According to ωB97M-V//r2SCAN+rVV10, tetrakis(dimethylamido)hafnium adsorbed on a full inhibitor layer of 1,2,4-triazole (bound by triazole + OH* → C2H2N3* + H2O; 4.2 per nm²) on amorphous HfO₂ with 6.7 OH per 100 Å² of surface (1.19 nm² periodic slab model) (remark: not checked against measurements; one patch of a glass that a learned potential made) has a molecular adsorption energy (negative if bound) of -1.46 eV. At the PBEsol ΔSCF on r2SCAN+rVV10 geometries level, a surface O atom (bonded to 3 Ti; accepting an H bond from N; 0.1 Å below the adsorbate-free surface's top heavy atom; one of 3 alike) beside reacted Mo(NMe2)4 (turned into C8H27MoN4 (with H3 from the slab, on O)) on TiN(111), with a full layer of O in the places of the next N, and H on one O in three (coverage 1.08 per nm²) (remark: its lab check passed, but had no case like this; an idealized termination; other products may be lower) shows an O 1s BE (vs. EF, one-point calibration to experiment) of 530.29 eV. At the transition-state theory on r2SCAN+rVV10 level, the reaction HfCpCl3 → C5H4Cl3Hf* + H* (by C-H scission; HfCpCl3 = trichloro(cyclopentadienyl)hafnium) on bare Pt(111) (1.07 nm² cell, gas at 10 Pa) (remark: this method missed its lab check on sticking probabilities; assumes that the H is carried off; its electronic state is in doubt; with estimated vibrations) shows a log10 of the site-normalized net reaction rate in s⁻¹ at 150 °C, with competing channels neglected of 4.1, a log10 of the site-normalized net reaction rate in s⁻¹ at 250 °C, with competing channels neglected of 4.1, a log10 of the site-normalized net reaction rate in s⁻¹ at 350 °C, with competing channels neglected of 4.1 and a log10 of the site-normalized net reaction rate in s⁻¹ at 450 °C, with competing channels neglected of 4.0. At the a collision-limit estimate on PBE0-D3(BJ) level, the gas-phase reaction IrCp(C2H4)2 → IrCp(C2H4) + C2H4 (remark: not checked against measurements) shows an upper-limit estimate of log10(k∞ / s⁻¹) at T = 200 °C of -4.3, an upper-limit estimate of log10(k∞ / s⁻¹) at T = 300 °C of -0.3 and an upper-limit estimate of log10(k∞ / s⁻¹) at T = 400 °C of 2.5. According to LC-ωPBE-D3(BJ)/SMD//B3LYP-D4 with no outer waters, the aqueous conversion of [MoO3(C2H3O2)(C2H4O2)]⁻ (distorted octahedral, singlet, ligand bound by 3 carboxyl O, protonated at carboxyl O) to [MoO2(C2H3O2)2(OH)(H2O)]⁻ (octahedral, singlet, ligand bound by 2 carboxyl O) (balanced by liquid water; ligand, in any protonation state: acetate) (remark: not checked against measurements) has a standard Gibbs energy difference (products − reactants) at 25 °C of 12.0 kJ mol⁻¹. At the DFT (r2SCAN) level, an O atom (bonded to 2 In, 1 Ga and 1 Zn at 1.90 to 2.27 Å) (the higher in coupling of 2 such) in amorphous InGaZnO4 (cooled at 3 K/ps) (defect-free, quenched sample 8) (remark: such values missed their lab check; a learned potential made the glass) shows a C_Q(¹⁷O) of -1.41 MHz and a ηQ of 0.47. At the optB88-vdW//rev-vdW-DF2 level, *NH₂ → *NH + *H on t-WSi₂(112) (tetragonal phase, Si-terminated) (remark: not checked against measurements) shows a reaction energy for separately adsorbed reactants and products of -0.11 eV. At the r2SCAN+rVV10 level, a shorted capacitor of wurtzite AlN (0001) between Mo(110) electrodes (8 cation planes thick, bcc Mo strained to fit the film, abrupt single-domain model, planes counted from the interface that the polarization points away from) (remark: not checked against measurements) shows a layer-averaged cation Bader charge (cation layer 1) of 2.38 e, a layer-averaged cation Bader charge (cation layer 2) of 2.40 e, a layer-averaged cation Bader charge (cation layer 3) of 2.40 e, a layer-averaged cation Bader charge (cation layer 4) of 2.40 e, a layer-averaged cation Bader charge (cation layer 5) of 2.40 e and a layer-averaged cation Bader charge (cation layer 6) of 2.40 e. At the transition-state theory on r2SCAN+rVV10 level, the reaction HfCl4 → HfCl3* + Cl* at a full inhibitor layer of p-toluidine (bound by toluidine → C7H8N* + ½ H2; 2.0 per nm²) on pristine W(110) (supercell area 1.48 nm², p_gas = 10 Pa) (remark: not checked against measurements; an unconfirmed saddle; with estimated vibrations) shows an Arrhenius parameter Ea for the rate constant from the adsorbed state at 250 °C of 1.20 eV, a log10(ν / s⁻¹) of the reaction out of the adsorbed state at 250 °C of 13.1, a log k (base 10, k in s⁻¹) for the surface reaction from the adsorbed state at 250 °C of 1.6, a log10 of the reverse rate constant in s⁻¹ at 250 °C of 7.1 and a log10 of the forward rate per site in s⁻¹ at 250 °C, ignoring the reverse reaction of 0.2. At the scalar-relativistic CCSD(T) level, an isolated B⁰–As⁰ atom pair (lowest-energy state found, with respect to the isolated atoms) (remark: not checked against measurements) shows a potential energy of interaction with the atoms 0.8 Å apart of 74.05 eV, a potential energy of interaction with the atoms 0.9 Å apart of 47.07 eV, a potential energy of interaction with the atoms 1 Å apart of 29.60 eV, a potential energy of interaction with the atoms 1.1 Å apart of 17.80 eV, a potential energy of interaction with the atoms 1.2 Å apart of 9.812 eV and a potential energy of interaction with the atoms 1.3 Å apart of 4.546 eV. At the DFT (r2SCAN) level, interstitial O in a stack of amorphous HfO2 between Ti3AlC(001) electrodes (9.1 Å from the electrode's outer plane at interface 1, in the amorphous HfO2, 7.2×10¹³ per cm²) (remark: one site in one model) shows an electrons donated by the defect to the electrode (Bader) of -0.24, a Q_Bader(O) of -1.28 e and a shortest interatomic distance from the O atom to a bonded neighbor, Hf of 1.96 Å. According to r2SCAN+rVV10//rev-vdW-DF2, the reaction CCH2CH2CCCHCHC* → CCH2CH2C* + CCHCHC* on Ir(111) (remark: the same calculation in rev-vdW-DF2 missed its lab check) has an activation energy from the adsorbed reactant of 1.61 eV.